Calculated properties

an Au2K2Cs(100) slab (space group Cmc21) (5.1 Å film) was studied in HSE06 hybrid DFT, where its near-Fermi-level density of states (DOS, window half-width ≈ 0.2 eV) equals 0.565 states/eV per atom. Within r2SCAN meta-GGA, GeGaF5 (space group C2/c) is found to have an atomic volume of 13.3 A^3/atom. Within r2SCAN+rVV10, In3NiCa3Ge2 (space group P-62m) is found to have a formation enthalpy of -0.59 eV/atom. a Mn3Ge(0001) slab (space group P63/mmc) (8.2 Å film) was studied in r2SCAN meta-GGA, where its near-Fermi-level density of states (DOS, window half-width ≈ 0.2 eV) equals 0.726 states/eV per atom, its spin polarization ratio near the Fermi energy equals -7.80 % and its maximum spin magnetic moment on a single atom equals 3.036 μ_B. Pt3NiPd8Co4 (space group R3m) was studied in PET-OMat-S (machine-learned potential), where its atomic volume equals 14.2 A^3/atom. Within PET-OMAD-S (machine-learned potential), Al2GaCu5 (space group I4/mmm) is found to have an atomic volume of 12.4 A^3/atom. PtIr8 (space group I4/mmm) was studied in SevenNet-l3i5 (machine-learned potential), where its formation enthalpy equals 0.01 eV/atom. Within r2SCAN+rVV10, an ultrathin sheet of chromium thiochloride (space group Pmmn) (1 layer) is found to have a CBM depth below vacuum of 5.68 eV.